DD-RSH-CAM run on MgZn7Se8 (space group F-43m), N on Se's site, an ordered alloy, on the 16e site with 3 Zn + 1 Mg neighbours at a mean 2.47 Å (remark: a lower state may be missing; a further charge may be stable; this method missed its lab check) finished: lowest value of q among the stable charge states = -1 e
DD-RSH-CAM run on tetragonal barium titanium oxide, Pd-on-Ti substitution (remark: the perfect host is probably unstable at 0 K; a further charge may be stable; a lower state may be missing) finished: lowest value of q among the stable charge states = -3 e
DFT-HSE06 run on MgZn3Se4 (space group P-43m), Mo on Zn's site, an ordered alloy (remark: a charge may not be stable) finished: lowest value of q among the stable charge states = -1 e
r2SCAN+rVV10 with HSE06 band edges run on monoclinic arsenic(III) selenide, Ar in an interstitial position (remark: the carriers may be the host's own; a lower state may be missing) finished: lowest value of q among the stable charge states = -2 e
DD-RSH-CAM run on Ge4SeS3 (space group P-1), interstitial Mg, an ordered alloy (remark: a further charge may be stable; a lower state may be missing; the guest may have taken a host atom's site; this method missed its lab check) finished: lowest value of q among the stable charge states = 0.00 e
DD-RSH-CAM run on cubic ordered In₀.₂₅Al₀.₇₅As (space group P-43m), Cr-on-In substitution, ordered alloy (remark: this method missed its lab check) finished: lowest value of q among the stable charge states = -1 e
r2SCAN with HSE06 band edges run on wurtzite beryllium monoxide, Fe-on-Be substitution (remark: a further charge may be stable; this method missed its lab check) finished: lowest value of q among the stable charge states = -3 e
DD-RSH-CAM run on galena (lead sulphide) (space group Fm-3m), Cl in an interstitial position (remark: a lower state may be missing; this method missed its lab check) finished: lowest value of q among the stable charge states = -1 e